DFT results

La6Se5 in C2/m was studied in r²SCAN+rVV10, where its average net Bader charge per La atom equals 1.31 e and its average net Bader charge per Se atom equals -1.57 e.
Ra1 S3 V1 in Cmc21, #36 was studied in r2SCAN meta-GGA, where its effective mass of holes in the c direction equals 2.8 m_e, its b-axis hole mass mh,b equals 5.3 m_e and its m*h,a equals 7.4 m_e.
F4 Fr2 Tl1 in I4/mmm, #139 was studied in r2SCAN meta-GGA, where its volume-normalized absorption cross section of a small nanosphere in water (400–700 nm) equals 0.38 μm²/μm³ and its volume-normalized absorption cross section of a small nanosphere in water (700–1350 nm) equals 20 μm²/μm³.
Mg1 Pd6 Sb2 in P-62m, #189 was studied in r2SCAN meta-GGA, where its unscreened intraband plasma energy equals 4.23 eV, its lowest unscreened intraband plasma energy over electric-field directions equals 3.94 eV, its lowest volume plasmon energy Ep equals 17.50 eV, its localised surface plasmon Q factor (−ε1/ε2) for 633 nm light equals 0.53, its fraction of incident sunlight absorbed by an opaque specimen equals 39 % and its luminous transmittance of a 10 nm thick film equals 29 %.
La4 S2 Sb1 Sn1 in P2/m, #10 was studied in r²SCAN+rVV10, where its optical dielectric constant (real part, 633 nm) equals 5.4 and its ε″(633 nm) equals 8.3.
Within r2SCAN meta-GGA, Cr3 Mo1 N1 in Pm-3m, #221 is found to have a magnetization M of 0.00 μ_B/atom.
Within r2SCAN meta-GGA, C2 Ni1 U1 in P4/nmm, #129 is found to have a site-projected magnetic moment of U of 1.01 Bohr magnetons and a site-projected magnetic moment of Ni of 0.56 Bohr magnetons.
Cd2NiTeO6 in P21/c was studied in HSE06 hybrid DFT, where its calculated energy band gap equals 2.87 eV.
Within r²SCAN+U, Al1 F6 In1 V1 in P312, #149 is found to have a mh* (ab plane) of 26 m_e.
Al3 Au2 Ba1 in Cmcm, #63 was studied in r2SCAN meta-GGA, where its R(450 nm) equals 59 %, its R(550 nm) equals 60 %, its R(633 nm) equals 61 % and its R(650 nm) equals 61 %.
Au12Zn6In in R-3 was studied in r2SCAN meta-GGA, where its average net Bader charge per Au atom equals -0.38 e, its average net Bader charge per Zn atom equals 0.61 e and its average net Bader charge per In atom equals 0.91 e.
Within r²SCAN shifted to the HSE06 gap, Al1 Mg1 S7 Sm3 in P63, #173 (remark: 4f levels left out) is found to have a direct absorption edge (α = 1 μm⁻¹) of 3.85 eV, a calculated onset energy in excess of the band gap Eg of 0.39 eV, a direct absorption edge (α = 10 μm⁻¹) of 4.05 eV, a direct-transition absorption coefficient α(589 nm) of 0.00 per μm and an ideal solar cell efficiency for a 0.5 μm thick absorber with direct absorption only of 0.2 %.
Within r²SCAN+rVV10, As1 Br3 O4 Pb3 in R3m, #160 is found to have a volume of 25.9 Å^3/atom.
Within r2SCAN meta-GGA, F5 Rb2 Rh1 in P4/mmm, #123 is found to have a number of electrons in occupied 4p states per Rb atom of 6.0, a Rb 4p-band center vs. VBM (occupied states) of -9.37 eV, a number of electrons in occupied 4d states per Rh atom of 7.1, a Rh 4d-band center vs. VBM (occupied states) of -2.06 eV, a number of electrons in occupied 2p states per F atom of 5.7 and a F 2p-band center vs. VBM (occupied states) of -4.00 eV.
Within r2SCAN meta-GGA, Ni1 Ti4 Zn3 in P4/mmm, #123 is found to have a compression modulus of 125 GPa.
YPdAgAu in F-43m was studied in r2SCAN meta-GGA, where its wavelength of the dip in reflectivity equals 500 nm and its reflectance R(λ_dip) equals 31 %.